Simulation summary

When LaBN2 (space group R-3m, rhombohedral) (under biaxial strain of -2.25% in the (10-10) plane, other dimensions fixed) is calculated with vdW-DF-C09, the energy relative to the unstrained cell is 14.29 meV/atom and the mean in-plane stress, positive in tension is -6.362 GPa.
When intermetallic V2Cr3 (space group I4/mmm, tetragonal) ((110)-plane biaxial strain: +0.5%) is calculated with MACE-MPA-0 (machine-learned potential), the energy relative to the unstrained cell is 0.673 meV/atom and the mean in-plane stress, positive in tension is 1.741 GPa.
When the gallium aluminum telluride Ga2AlTe3 (space group C2/m, monoclinic) (under uniaxial strain of -1.2% in the [010] direction) is calculated with PET-OMat-S+D3(BJ) (machine-learned potential), the energy relative to the unstrained cell is 0.887 meV/atom and the uniaxial stress, positive in tension is -0.785 GPa.
When ceria (CeO2) (space group Fm-3m, cubic) (under biaxial strain of -4.5% in the (110) plane, other dimensions fixed) is calculated with SevenNet-l3i5 (machine-learned potential), the energy relative to the unstrained cell is 74.77 meV/atom and the mean in-plane stress, positive in tension is -21.77 GPa.
We ran DFT-LDA on Si3Ge2Sn (space group I-4m2, tetragonal) (-3.6% strain along [001], no Poisson relaxation) and found that its energy relative to the unstrained cell is 11.48 meV/atom and its uniaxial stress, positive in tension is -4.441 GPa.
When the calcium fluoride CaF2 (space group Fm-3m, cubic) (under uniaxial strain of -1.5% in the [111] direction) is calculated with PET-OMAD-S (machine-learned potential), the energy relative to the unstrained cell is 0.855 meV/atom and the uniaxial stress, positive in tension is -1.402 GPa.
When Ba2Ag5LaSe5S (space group Cm, monoclinic) ((010)-plane biaxial strain: +0.5%) is calculated with GGA-PBEsol, the energy relative to the unstrained cell is 0.340 meV/atom and the mean in-plane stress, positive in tension is 0.437 GPa.
We ran MACE-MPA-0 (machine-learned potential) on the vanadium oxide VO (space group P4/nmm, tetragonal) ([100]–[001] shear strain: +2.25%) (remark: doubtful: it relaxed to a cell whose proportions differ from the given one's by over 8%) and found that its energy relative to the unstrained cell is 0.927 meV/atom and its shear stress is 1.214 GPa.
We ran PET-OMAD-S (machine-learned potential) on the beryllium carbide Be2C3 (space group Pnnm, orthorhombic) (under uniaxial strain of +2.4% in the [010] direction) and found that its energy relative to the unstrained cell is 3.284 meV/atom and its uniaxial stress, positive in tension is 5.443 GPa.
We ran PET-OMat-S (machine-learned potential) on CsCl-type CoSi ((001)-plane biaxial strain: -0.75%) and found that its energy relative to the unstrained cell is 0.081 meV/atom and its mean in-plane stress, positive in tension is -0.105 GPa.
We ran GGA-PBEsol on the barium strontium niobium oxide Ba3SrNb2O9 (space group P-3m1, trigonal) ((0001)-plane biaxial strain: -2.4%) and found that its energy relative to the unstrained cell is 11.26 meV/atom and its mean in-plane stress, positive in tension is -5.028 GPa.
We ran PET-OMAD-S (machine-learned potential) on the strontium lead sulfide SrPb3S4 (space group R-3m, rhombohedral) (under uniaxial strain of +0.5% in the [1-100] direction) and found that its energy relative to the unstrained cell is 0.106 meV/atom and its uniaxial stress, positive in tension is 0.257 GPa.
We ran r²SCAN on ordered AlAs0.25Sb0.75 (space group P3m1, trigonal) (+3% strain along [0001], no Poisson relaxation) and found that its energy relative to the unstrained cell is 9.598 meV/atom and its uniaxial stress, positive in tension is 3.596 GPa.
We ran EAM (force field) on Mo2Ag2Cu (space group I4mm) (+2.4% uniaxial strain along [001], other dimensions held) (remark: doubtful: it relaxed to a cell whose proportions differ from the given one's by over 8%) and found that its energy relative to the unstrained cell is 4.251 meV/atom and its uniaxial stress, positive in tension is 3.444 GPa.
When the yttrium scandium gallium nitride YScGaN3 (space group P3m1, trigonal) (under uniaxial strain of +1% in the [1-100] direction) is calculated with r²SCAN, the energy relative to the unstrained cell is 0.583 meV/atom and the uniaxial stress, positive in tension is 1.546 GPa.
When Hf2SnS2Se4 (space group P3m1) (+3% biaxial strain in the (0001) plane) is calculated with rVV10, the energy relative to the unstrained cell is 17.56 meV/atom and the mean in-plane stress, positive in tension is 3.558 GPa.